{"formula": "m-HfO2", "case": "complex formed by C on the O site and interstitial Li, charge state +1, at the O site coordinated by 4 Hf at 2.14–2.25 Å", "xc": "r2SCAN meta-GGA", "net atomic charge from Bader analysis for one O atom 1.5 Å from the center of the defect [e]": -1.15, "net atomic charge from Bader analysis for one O atom 2.1 Å from the center of the defect [e]": -1.38, "net atomic charge from Bader analysis for one Hf atom 2.1 Å from the center of the defect [e]": 2.53, "net atomic charge from Bader analysis for one Hf atom 2.2 Å from the center of the defect [e]": 2.51, "net atomic charge from Bader analysis for one O atom 2.3 Å from the center of the defect [e]": -1.34, "net atomic charge from Bader analysis for one Hf atom 2.3 Å from the center of the defect [e]": 2.57}
{"formula": "HfZrO4", "sg": "Pc", "case": "complex formed by Sc on the Hf site and Ta on the Hf site, polar orthorhombic phase, alternating Hf/Zr (001) layers, charge state 0", "xc": "r2SCAN meta-GGA", "net atomic charge from Bader analysis for one O atom 3.4 Å from the center of the defect [e]": -1.32, "net atomic charge from Bader analysis for one O atom 3.5 Å from the center of the defect [e]": -1.32, "net atomic charge from Bader analysis for one O atom 3.6 Å from the center of the defect [e]": -1.27, "net atomic charge from Bader analysis for one O atom 3.8 Å from the center of the defect [e]": -1.32, "net atomic charge from Bader analysis for one O atom 4.9 Å from the center of the defect [e]": -1.32}
{"formula": "α-Al2O3", "case": "complex formed by Mg on the Al site and Si on the Al site, q = 0", "xc": "r2SCAN meta-GGA", "mean Bader charge per atom for 3 O atoms lying 1.5 Å from the defect center [e]": -1.65, "mean Bader charge per atom for 6 O atoms lying 2.7 Å from the defect center [e]": -1.66, "mean Bader charge per atom for 2 Al atoms lying 2.8 Å from the defect center [e]": 2.51, "mean Bader charge per atom for 3 Al atoms lying 2.9 Å from the defect center [e]": 2.51, "mean Bader charge per atom for 2 O atoms lying 4.6 Å from the defect center [e]": -1.67}
{"formula": "HfSiO4", "sg": "I4_1/amd", "case": "complex formed by P on the Si site and P on the Si site, q = 0", "xc": "r2SCAN meta-GGA", "net atomic charge from Bader analysis for one O atom 1.4 Å from the center of the defect [e]": -1.45, "net atomic charge from Bader analysis for one O atom 1.6 Å from the center of the defect [e]": -1.46, "net atomic charge from Bader analysis for one O atom 2.1 Å from the center of the defect [e]": -1.20, "mean Bader charge per atom for 2 O atoms lying 2.4 Å from the defect center [e]": -1.48, "mean Bader charge per atom for 2 O atoms lying 2.7 Å from the defect center [e]": -1.46, "net atomic charge from Bader analysis for one Hf atom 2.8 Å from the center of the defect [e]": 2.72}
{"formula": "ZrSiO4", "sg": "I41/amd", "case": "P on Si's site next to a vacancy of O, charge +1", "xc": "r2SCAN meta-GGA", "net atomic charge from Bader analysis for one O atom 1.9 Å from the center of the defect [e]": -1.47, "mean Bader charge per atom for 2 O atoms lying 2.1 Å from the defect center [e]": -1.46, "net atomic charge from Bader analysis for one Zr atom 2.6 Å from the center of the defect [e]": 2.72, "net atomic charge from Bader analysis for one Zr atom 2.8 Å from the center of the defect [e]": 2.70, "mean Bader charge per atom for 2 O atoms lying 2.9 Å from the defect center [e]": -1.49, "mean Bader charge per atom for 2 O atoms lying 3.0 Å from the defect center [e]": -1.48}
{"formula": "hydroxylated hexagonal La2O3(0001), with 10.0 OH per nm²", "case": "surface O atom (bonded to 3 La; 1.0 Å below the adsorbate-free surface's top heavy atom) beside the adsorbed product of the step O-H* + ZnEt2 → O-ZnEt* + C2H6, coverage 0.83 per nm²", "xc": "r2SCAN on r2SCAN+rVV10 geometries", "remark": "one of several forms of this termination; the surface is metastable, as it has a lower form; the product may have lower forms", "Bader atomic charge q(O) in the electronic ground state [e]": -1.35}
{"formula": "bare bixbyite Y2O3(111)", "case": "O atom (bonded to Mo) of intact adsorbed MoO2Cl2, coverage 0.52 per nm²", "xc": "r2SCAN on r2SCAN+rVV10 geometries", "remark": "partly dissociated, with a bond stretched by over 18%; at best metastable, as a reacted form is lower; less sure, as electrons probably drifted into a level that the hole pulls down", "O Bader charge (core-hole state, incl. hole charge) [e]": -0.49, "change in adsorbate Bader electron population from the ground state to the core-hole state (overestimates electron transfer)": 0.41}
{"formula": "pristine rutile TiO2(110)", "case": "surface O atom (bonded to 2 Ti, and to Ti of the adsorbate; level with the adsorbate-free surface's top heavy atom; one of 2 alike) beside the adsorbed product of the step TiCl4 → TiCl3* + Cl*, surface coverage 0.87 nm⁻²", "xc": "r2SCAN on r2SCAN+rVV10 geometries", "remark": "the product may have lower forms", "Bader atomic charge q(O) in the electronic ground state [e]": -1.14, "O Bader charge (core-hole state, incl. hole charge) [e]": -0.76}
{"formula": "α-SnO", "case": "complex formed by F on the O site and an O-site vacancy, charge +1, atom: O with 4 Sn at 2.15 to 2.26 Å, 2.7 Å from the defect", "xc": "r2SCAN meta-GGA", "ground-state q_Bader(O) [e]": -1.31, "Bader charge difference Δq of O (defective minus pristine crystal) [e]": 0.01}
{"formula": "C-type Sc2O3", "case": "complex formed by Al on the Sc site and interstitial H, charge +1, on the Sc site with 6 O at 2.12 Å, atom: O with 1 H at 0.99 Å, 1 Al at 2.06 Å, 3 Sc at 2.24 to 2.39 Å and 1 O at 2.60 Å, 1.0 Å from the defect", "xc": "r2SCAN meta-GGA", "ground-state q_Bader(O) [e]": -1.48, "Bader charge difference Δq of O (defective minus pristine crystal) [e]": -0.10}
{"formula": "bare (111)-oriented copper surface", "case": "O atom (in C11H10Co2O5; bonded to C; O-C 1.14 Å) of the adsorbed product of the step CCTBA → CO* + C11H10Co2O5* (CCTBA dissociates at its Co-C bond), surface coverage 1.14 nm⁻²", "xc": "r2SCAN on r2SCAN+rVV10 geometries", "remark": "the product may have lower forms", "Bader atomic charge q(O) in the electronic ground state [e]": -1.13}
{"formula": "hydroxylated β-Ga2O3(010), with 5.8 terminal OH and 5.8 bridging OH per nm²", "case": "surface O atom (bonded to H and Ga, and to Zn of the adsorbate; level with the adsorbate-free surface's top heavy atom; one of 2 alike) beside the adsorbed product of the step O-ZnEt* + H2O → O-Zn(OH)* + C2H6 (earlier: ZnEt2 binds at O-H and loses Et as C2H6), coverage 0.73 per nm²", "xc": "r2SCAN on r2SCAN+rVV10 geometries", "remark": "the product may have lower forms", "Bader atomic charge q(O) in the electronic ground state [e]": -1.26, "O Bader charge (core-hole state, incl. hole charge) [e]": -0.81, "range of initial-state O 1s core-level shifts among like atoms (max − min) [eV]": 0.29}